First-principles data

PBEsol ΔSCF on r2SCAN+rVV10 geometries predicts that a surface Al atom (bonded to 3 O, and to C of the adsorbate; 0.3 Å below the adsorbate-free surface's top heavy atom) beside intact adsorbed CO on bare, unpassivated amorphous Al<sub>2</sub>O<sub>3</sub> (surface concentration Γ = 0.90 nm⁻²) (remark: one small patch, and a learned potential made the glass) has a core-level Al 2p3/2 binding-energy shift (relative to the substrate's own line) of -0.18 eV.
r2SCAN ΔSCF on r2SCAN+rVV10 geometries predicts that a surface Al atom (bonded to 3 N, and to O of the adsorbate; level with the adsorbate-free surface's top heavy atom; Al-N 1.78 to 1.91 Å, Al-adsorbate O 1.82 Å) beside intact adsorbed Mo(CO)6 on pristine AlN (10-10) facet (surface concentration Γ = 1.08 nm⁻²) (remark: its lab check passed, but had no case like this; a bond of the surface opens) has a core-level Al 2p3/2 binding-energy shift (relative to the substrate's own line) of 0.06 eV, an initial-state part of the Al 2p3/2 shift (relative to the substrate's own line) of -0.11 eV and a final-state (screening) part of the Al 2p3/2 shift (relative to the substrate's own line) of 0.17 eV.
HSE06 ΔSCF on r2SCAN+rVV10 geometries gives an Al atom (bonded to 3 C, and to As of the surface) of intact adsorbed AlEt3 on bare GaAs(110) (coverage 0.74 per nm²) (remark: not checked against measurements; partly dissociated, with a bond stretched by over 18%) a core-level Al 2p3/2 binding-energy shift (relative to Al bonded to 3 C in gaseous AlEt3) of -0.80 eV.
r2SCAN ΔSCF on r2SCAN+rVV10 geometries predicts that an Al atom (in C2H6AlO; bonded to O and C, and to 2 O of the surface) of the adsorbed product of the step O-AlEt2* + H2O → O-AlEt(OH)* + C2H6 (earlier: AlEt3 monomer binds at O-H and loses Et as C2H6) on hydroxylated (0001) surface of hexagonal La<sub>2</sub>O<sub>3</sub> with 10.0 OH groups per nm² (surface concentration Γ = 0.83 nm⁻²) (remark: not checked against measurements; one of several forms of this termination; the surface is metastable, as it has a lower form; the product may have lower forms; a little less sure, as it converged slowly) has a core-level Al 2p3/2 binding-energy shift (relative to Al bonded to 3 C in gaseous AlEt3) of -1.97 eV and a final-state (screening) part of the Al 2p3/2 shift (relative to Al bonded to 3 C in gaseous AlEt3) of -0.92 eV.
PBEsol ΔSCF on r2SCAN+rVV10 geometries gives an Al atom (in C4H10AlO; bonded to O and C, and to Si of the surface) of the adsorbed product of the step Si-H* + AlMe2(OiPr) → Si-AlMe(OiPr)* + CH4 on Si0.5Ge0.5(100)-(2×1), with one H on each dimer atom (coverage 0.82 per nm²) (remark: not checked against measurements; one random arrangement of the alloy; the product may have lower forms) a core-level Al 2p3/2 binding-energy shift (relative to Al bonded to O and 2 C in gaseous AlMe2(OiPr)) of -1.35 eV.
r2SCAN ΔSCF on r2SCAN+rVV10 geometries gives an Al atom (bonded to 3 C, and to O of the surface) of intact adsorbed AlEt3 on pristine monoclinic HfO<sub>2</sub>(001) (surface concentration Γ = 0.95 nm⁻²) (remark: not checked against measurements; the surface is metastable, as it has a lower form; at best metastable, as a reacted form is lower) a core-level Al 2p3/2 binding-energy shift (relative to Al bonded to 3 C in gaseous AlEt3) of -0.84 eV, an initial-state part of the Al 2p3/2 shift (relative to Al bonded to 3 C in gaseous AlEt3) of 0.44 eV and a final-state (screening) part of the Al 2p3/2 shift (relative to Al bonded to 3 C in gaseous AlEt3) of -1.28 eV.
r2SCAN ΔSCF on r2SCAN+rVV10 geometries predicts that an Al atom (in CH3AlCl; bonded to C and Cl, and to 2 N and Ga of the surface) of reacted AlMe2Cl (split into CH3AlCl (on Ga and N) and CH3 (on Ga)) on bare GaN(10-10) (coverage 1.01 per nm²) (remark: not checked against measurements; other products may be lower) has a core-level Al 2p3/2 binding-energy shift (relative to Al bonded to 2 C and Cl in gaseous AlMe2Cl) of -1.55 eV, an initial-state part of the Al 2p3/2 shift (relative to Al bonded to 2 C and Cl in gaseous AlMe2Cl) of 0.29 eV and a final-state (screening) part of the Al 2p3/2 shift (relative to Al bonded to 2 C and Cl in gaseous AlMe2Cl) of -1.84 eV.
r2SCAN ΔSCF on r2SCAN+rVV10 geometries gives a surface Al atom (bonded to 6 Ru and 4 Al, and to 2 C and Co of the adsorbate; 0.2 Å below the adsorbate-free surface's top heavy atom) beside intact adsorbed dicobalt hexacarbonyl tert-butylacetylene on pristine RuAl (110) facet (surface concentration Γ = 1.00 nm⁻²) (remark: its lab check passed, but had no case like this; partly dissociated, with a bond stretched by over 18%; at best metastable, as a reacted form is lower) a core-level Al 2p3/2 binding-energy shift (relative to the substrate's own line) of 0.63 eV, an initial-state part of the Al 2p3/2 shift (relative to the substrate's own line) of 0.67 eV and a final-state (screening) part of the Al 2p3/2 shift (relative to the substrate's own line) of -0.04 eV.